Computed values

Within r2SCAN on HSE06 geometries, the H–Y complex (Hᵢ–Y_{Al}) in wurtzite AlN (charge 0, spin 1/2, about Cs symmetry, nucleus: N with 3 Al at 1.87 Å and 1 Y at 2.22 Å, 2.28 Å from the atom with the most spin) (remark: this charge is never the stable one; in a test radical the isotropic part was over 25% off the all-electron value) is found to have an isotropic ¹⁴N hyperfine coupling a of 6.70 MHz and an axial ¹⁴N hyperfine coupling b (A∥ = a + 2b) of 2.44 MHz.
The Li–Fe complex (Li_{Ga}–Fe_{Ga}) in wurtzite GaN (P6₃mc, no. 186) (charge -1, spin 3, about Cs symmetry, nucleus: N with 3 Ga at 1.94 to 1.95 Å, 3.31 Å from the atom with the most spin) was studied in PBEsol on HSE06 geometries (remark: a state with opposed spins is lower; not HSE06's ground state; not a gapped ground state in this method), where its isotropic ¹⁴N hyperfine coupling a equals 2.90 MHz, its axial ¹⁴N hyperfine coupling b (A∥ = a + 2b) equals 4.11 MHz, its quadrupole coupling eQVzz/h of ¹⁴N equals 2.11 MHz and its net spin on the atom (in its Voronoi cell) equals 0.547 electrons.
The O–Mg complex (O_{N}–Mg_{B}) in hexagonal BN (at the measured lattice, charge -1, spin 1/2, about Cs symmetry, nucleus: N with 2 B at 1.38 to 1.39 Å and 1 Mg at 1.92 Å, 3.93 Å from the atom with the most spin, mean of 2 alike) was studied in DD-PBE0 on HSE06 geometries, where its isotropic ¹⁴N hyperfine coupling a equals 1.00 MHz, its axial ¹⁴N hyperfine coupling b (A∥ = a + 2b) equals 0.20 MHz, its quadrupole coupling eQVzz/h of ¹⁴N equals -3.01 MHz and its net spin on the atom (in its Voronoi cell) equals 0.002 electrons.